First-principles data

Formula  Space group  System  Functional  Result
Zr3As4  I-43d  -  LDA (VWN)  D(E) averaged from about 0.4 eV below to about 0.4 eV above EF 0.275 states/eV per atom
Al3Ge2Mn3Si  Amm2, #38  -  MACE-MPA-0 (machine-learned potential)  bulk modulus K 122 GPa
B2Ga2N3P  R3m, #160  -  rev-vdW-DF2  enthalpy of formation -0.4 eV/atom
Se4V5  I4/m, #87  +3% uniaxial deformation along [100]  DFT (PBEsol)  D(E) averaged from about 0.2 eV below to about 0.2 eV above EF 0.701 states/eV per atom; energy difference ΔE with respect to the unstrained lattice 5.082 meV atom⁻¹; uniaxial stress (tension positive) 3.805 GPa
Ru3CoAl4  I4/mmm  -  vdW-DF3-opt1  D(E) averaged from about 0.2 eV below to about 0.2 eV above EF 0.660 states/eV per atom
Nb3Mo13  Amm2  -2.4% biaxial strain in the (001) plane, other dimensions held  DFT (r2SCAN)  D(E) averaged from about 0.4 eV below to about 0.4 eV above EF 0.508 states/eV per atom; energy difference ΔE with respect to the unstrained lattice 35.47 meV atom⁻¹; avg. in-plane stress (+ = tension) -15.71 GPa
C4H12F4O2Se2Sn2  P-1, #2  at 0.5 gigapascals  PBEsol+D3(BJ)  hole effective mass (harmonic mean over directions) 2.209 m_0
F6NiTa  C2/m, #12  using the PdTaF6 cell parameters  r²SCAN+rVV10  mean nearest-neighbour (NN) spacing 1.949 angstrom; ⟨d⟩ from the Ni site to its 4 NNs 2.116 angstrom